Ga5P4Sb in I-4m2, on the lattice of In5P4Sb
functional: PET-OMAD-S (machine-learned potential)
lowest optical phonon at the zone centre (negative if imaginary): 55.56 cm⁻¹

Cs₂InScS₄ in P3̄m1, #164
functional: DFT-HSE06
bulk modulus: 48 GPa

BaMn₂Bi₂ in I4/mmm, #139, external pressure of 1 GPa
functional: DFT-PBEsol
volume: 26.6 Å³/atom

AgCd2AlSe4 in I-42m
functional: DFT-PBEsol
hole mass (harmonic mean over directions): 0.279 m_e
shear modulus (Hill average): 16.83 GPa
Young's modulus (Hill average): 45.92 GPa
elastic constant C11: 71.31 GPa
elastic constant C12: 49.77 GPa

Ga₃BP₃As in Amm2, #38, constrained to the Ga₃BP₃Sb lattice
functional: DFT-PBEsol
remark: without LO-TO splitting
top optical phonon: 577 cm-1

MnCo3Ga4 in P4/mmm, +1% uniaxial strain along [001]
functional: DFT-r2SCAN
volume: 12.1 Å³/atom

ZrNi2As2 in I4/mmm
functional: DFT-HSE06
energy of formation: -0.64 eV/atom

YClIBr in C2, #5
functional: rVV10
hole mass (harmonic mean over directions): 1.218 m_e
shear modulus (Hill average): 4.96 GPa
Young's modulus (Hill average): 12.99 GPa
highest zone-centre vibration of the computed cell: 250.2 cm⁻¹
energy of mixing from YClBr2 and YClI2 in the C2/m structure: 3.129 meV/atom
Poisson's ratio (Hill average): 0.310

VCr2Rh9 in P-3m1
functional: DFT-PBEsol
net moment: 0.21 μB/atom

LuAl₃O₆ in R3, #146
functional: MACE-MPA-0 (machine-learned potential)
volume: 9.8 Å³/atom

SrZnIn2Sn in I4mm
functional: DFT-r2SCAN
density: 6.260 g/cm³
mean distance to the nearest neighbour: 2.863 Å
lattice constant a: 4.785 Å
lattice constant c: 11.62 Å
mean distance from the Zn site to its 5 nearest neighbours: 2.721 Å

Ti₂SnC (titanium tin carbide) in R3m, #160, constrained to the Ti₂GaC lattice
functional: vdW-DF2
density of states within about 0.2 eV of the Fermi level: 0.448 states/eV per atom
mean Fermi velocity: 4.404 10⁵ m/s

Ni₂AuSi in P4/mmm, #123
functional: DFT-PBEsol
volume: 12.3 Å³/atom

LuYRu₂Si₂ in P4mm, #99
functional: DFT-r2SCAN
resistivity from phonons at 300 K (in the basal plane): 43.07 μΩ cm
resistivity from phonons at 300 K (along c): 44.60 μΩ cm
electron-phonon coupling constant λ: 0.426
electrons' mean free path at 300 K: 4.041 nm

InGa₄Al₂As₇ in R3m, #160
functional: DFT-PBEsol
remark: doubtful: the gap is so narrow that the bands may be inverted
hole mass (harmonic mean over directions): 0.116 m_e

SrPtGe3 in I4mm, at 5 GPa
functional: N12
volume: 19.0 Å³/atom

LaCuOS (lanthanum copper oxysulfide) in Cmme, #67
functional: DFT-PBEsol
lowest optical phonon at the zone centre (negative if imaginary): -27.24 cm⁻¹

AgCdGaSe3 in Cm
functional: PET-OMat-S (machine-learned potential)
lowest optical phonon at the zone centre (negative if imaginary): 32.61 cm⁻¹

Na2TlInBr4 in P2/m, +3% uniaxial strain along [100], other dimensions held
functional: DFT-PBEsol
energy relative to the unstrained cell: 2.319 meV/atom
uniaxial stress, positive in tension: 0.788 GPa

In5GaAs2Bi4 in C2
functional: r²SCAN+SOC
calculated band gap: 0.00 eV

Lu2ZnSb in Amm2
functional: DFT-r2SCAN
phonon-limited resistivity at 300 K: 34.1 μΩ cm

Mg₂SeTe in P4/mmm, #123
functional: PET-MAD-S 1.6 (machine-learned potential)
bulk modulus: 54 GPa

Zn₂Cd₄SeTe₅ in P3m1, #156
functional: DFT-PBEsol
remark: without LO-TO splitting
top optical phonon: 215 cm-1

BaMg2P2 in P-3m1
functional: DFT-PBEsol
volume: 24.5 Å³/atom

NbSiP in P4/nmm, #129, +3% shear, axes [001] and [110]
functional: DFT-PBEsol
lowest optical phonon at the zone centre (negative if imaginary): 124.0 cm⁻¹

MgTlSbCl₆ in P312, #149
functional: DFT-PBEsol
elastic Debye temperature: 147.3 K

NaAgPtF₆ in P312, #149
functional: DFT-HSE06
calculated band gap: 3.66 eV

La₂GaCoO₆ in R3̄, #148, constrained to the La₂InGaO₆ lattice
functional: DFT-HSE06
net moment: 0.40 μB/atom

Mn₂Ge in P6₃/mmc, #194, (0001) in-plane biaxial strain of -1%
functional: DFT-r2SCAN
density of states within about 0.2 eV of the Fermi level: 0.455 states/eV per atom
spin polarisation near the Fermi level: -13.21 %
largest spin moment on one atom: 3.414 μB
energy relative to the unstrained cell: 2.391 meV/atom
mean in-plane stress, positive in tension: -3.069 GPa

Ti₂PdZn in I4/mmm, #139
functional: DFT-r2SCAN
energy of formation: -0.36 eV/atom

Mo6RuNi in Pm-3
functional: MACE-MPA-0 (machine-learned potential)
remark: without LO-TO splitting
top optical phonon: 181 cm-1

RbY₂CsS₄ in P6̄m2, #187
functional: PET-OMAD-S (machine-learned potential)
shear modulus (Hill average): 27.98 GPa
Young's modulus (Hill average): 69.36 GPa
elastic constant C11: 81.10 GPa
elastic constant C12: 25.51 GPa
elastic constant C13: 25.53 GPa
elastic constant C33: 83.59 GPa